First-principles data

Formula  Space group  Case  Method  DOS near E$_{F}$ (about ±0.2 eV) [states/eV per atom]
SrPdIn  Pnma  (001) surface, 12.7 Å film  vdW-DF3-opt2  0.631
Ti$_{5}$Au$_{2}$Al  I4/mmm, no. 139  (1 0 0) surface, 10.0 Å thick film  DFT-PBEsol  1.265